Simulation summary

- cubic Fe₇Tm₄Ge₆ [Im-3m]: DFT (PBE) ΔHf -0.41 eV atom⁻¹
- trigonal Sn₂GeSi [P3m1], under 1.5 GPa: DFT (PBE) lowest q = 0 optical phonon frequency ν_opt (minus sign if imaginary) 38.99 cm^-1